an optimally tuned hybrid with spin-orbit coupling predicts that Tl2TiO3 [Pnma] has a theoretical band gap of 3.08 eV.